According to CHGNet 0.3.0 (machine-learned potential), Al2GaScO6 in R3 (+1.5% biaxial strain in the (0001) plane) has a lowest zone-center optical phonon frequency (negative if imaginary) of 156.2 cm⁻¹.

According to DFT (PBE), GeHfO3 in Pm-3m (on the lattice of GeTiO3) has a lowest zone-center optical phonon frequency (negative if imaginary) of -263.6 cm⁻¹.

According to DFT (PBEsol), δ′-NbN in P63/mmc (+3% uniaxial strain along [0001]) has a lowest zone-center optical phonon frequency (negative if imaginary) of 177.0 cm⁻¹.

At the PET-MAD-S 1.6 (machine-learned potential) level, CsGaF4 in I-4m2 shows a lowest zone-center optical phonon frequency (negative if imaginary) of -51.60 cm⁻¹.

According to rigid-ion Morse (force field), SnTiSi2O8 in Pmmm has a lowest zone-center optical phonon frequency (negative if imaginary) of -202.1 cm⁻¹.

According to PBE+D3(BJ), As2Te2O in R3m has a lowest zone-center optical phonon frequency (negative if imaginary) of -129.2 cm⁻¹.

At the PET-OMat-S (machine-learned potential) level, AlCoMnSi in F-43m (+1.5% uniaxial strain along [111], other dimensions held) shows a lowest zone-center optical phonon frequency (negative if imaginary) of 226.2 cm⁻¹.

According to DFT (PBEsol), HfZr in P-6m2 (+3% biaxial strain in the (0001) plane, other dimensions held) has a lowest zone-center optical phonon frequency (negative if imaginary) of 85.28 cm⁻¹.

According to DFT (PBEsol), Ge3Si in P63mc (+4.5% shear strain between [0001] and [1-100]) has a lowest zone-center optical phonon frequency (negative if imaginary) of 49.65 cm⁻¹.

According to GFN1-xTB (tight binding), In4P2AsSb in P-4m2 (at 4 GPa) has a lowest zone-center optical phonon frequency (negative if imaginary) of -43.50 cm⁻¹.

At the GFN1-xTB (tight binding) level, α-Ga2O3 in R-3c (-1% biaxial strain in the (0001) plane) shows a lowest zone-center optical phonon frequency (negative if imaginary) of 81.30 cm⁻¹.

At the bond-order (force field) level, CdZnTe2 in R3m (-2.4% biaxial strain in the (0001) plane) shows a lowest zone-center optical phonon frequency (negative if imaginary) of 60.98 cm⁻¹.

At the DFT (PBEsol) level, InGaPSb in Pmm2 (+0.8% biaxial strain in the (010) plane) shows a lowest zone-center optical phonon frequency (negative if imaginary) of 52.86 cm⁻¹.

At the CHGNet 0.3.0 (machine-learned potential) level, C11b AlCr2 (-1% uniaxial strain along [110]) shows a lowest zone-center optical phonon frequency (negative if imaginary) of 167.0 cm⁻¹.

At the MACE-MPA-0 (machine-learned potential) level, Bi2Hf3S3 in P-62m shows a lowest zone-center optical phonon frequency (negative if imaginary) of 67.26 cm⁻¹.

At the DFT (PBEsol) level, wurtzite SiGe in P63mc (+1.2% uniaxial strain along [11-20]) shows a lowest zone-center optical phonon frequency (negative if imaginary) of 64.67 cm⁻¹.